Calculated properties

Crystal & Space group & Method & Volume [A^3/atom] \\
\hline
CdGa₂Se₂Te₂ & C2, No. 5 & GGA-PBEsol & 28 \\
Cs2LiSbCl6 & Fm-3m & optB88-vdW & 29 \\